Calculated properties

[r2SCAN] Al2 O6 Pb1 Sn1 (P4/mmm): heat of formation = -2.1 eV/atom